Simulation summary

La10ThCoNiSb11 [#1] | DFT (r2SCAN) | density ρ 6.56 g/cm^3 | signed distance to the hull of all other phases (positive above) 68 meV/atom | cohesive energy of the solid 4.77 eV per atom | N(EF) 0.18 per eV per atom
SrCoMoN3 [#2] | r2SCAN+rVV10 | density ρ 5.36 g/cm^3 | signed distance to the hull of all other phases (positive above) 107 meV/atom | cohesive energy of the solid 5.17 eV per atom